First-principles data

Formula  Space group  System  Functional  Remark  Energy of formation [eV]
Ag3 Al1 Zn3  P6_3/m, #176  Al_Zn (q = 0) center, 28-atom supercell, referenced to the pure elements  PET-OMAD-S (machine-learned potential)  -  0.05
ScIrBi  F-43m  neutral Ir vacancy, 24-atom cell, from the pure elements  MS0  doubtful: it includes the strain energy of another functional's geometry  0.94
In1 Pt2 Sc2  P4/mbm, #127  In_Sc (q = 0) center, 30-atom supercell, referenced to the pure elements  PBEsol  -  1.65
TiTa4NbC6  P3m1  neutral Ta vacancy (site 3 of 4), 48-atom cell, from the pure elements  r2SCAN  -  3.82
Mg3VRh4  P4/mmm  neutral V vacancy, 32-atom cell, from the pure elements  PBEsol  -  2.32
Ca2 Ga4 Ni1 Rh3  P-4m2, #115  Ga_Rh (q = 0) center (4-fold site), 30-atom supercell, referenced to the pure elements  rMS-RPBEl  doubtful: it includes the strain energy of another functional's geometry  1.24
C3 Pb1 Si2  P3m1, #156  V_C (q = 0) center (site 3 of 6), 36-atom supercell, referenced to the pure elements  PET-OMat-S (machine-learned potential)  -  -1.86
Zr7C2N5  C2/m  neutral Zr vacancy (site 4 of 4), 42-atom cell, from the pure elements  r2SCAN  -  7.70
ordered In0.75Al0.25As  R-3m, #166  Al_In (q = 0) center (site 1 of 2), 32-atom supercell, referenced to the pure elements  rSCAN  doubtful: it includes the strain energy of another functional's geometry  -0.08
Mg5 Mn1 Pt6  Immm, #71  V_Pt (q = 0) center (next to 7 Mg, 1 Mn and 4 Pt), 24-atom supercell, referenced to the pure elements  optB86b-vdW  doubtful: it includes the strain energy of another functional's geometry  2.07
VPt6Pd  P4/mmm  neutral O interstitial, 32-atom cell, from the pure elements  r2SCAN+rVV10  doubtful: it includes the strain energy of another functional's geometry  2.65
Cd4SnS4Se  R3m  neutral Cd-on-S antisite (site 1 of 4), 30-atom cell, from the pure elements  HSE06  doubtful: it includes the strain energy of another functional's geometry  3.58
Al2O3  Cm  neutral O vacancy (2-fold site), 30-atom cell, O-rich  HSE06  doubtful: it includes the strain energy of another functional's geometry  5.77
In1 Mg1 Sc2  Pmmm, #47  Mg_i (q = 0) center, 32-atom supercell, referenced to the pure elements  TM  doubtful: it includes the strain energy of another functional's geometry  2.69
Hf3FeCo2  P-3m1  neutral Fe vacancy, 36-atom cell, from the pure elements  r2SCAN+rVV10  doubtful: it includes the strain energy of another functional's geometry  1.47
La2 Mg6 Si3  P31m, #157  Si_Mg (q = 0) center (7-fold site), 66-atom supercell, referenced to the pure elements  r2SCAN+SOC  doubtful: it includes the strain energy of another functional's geometry  1.16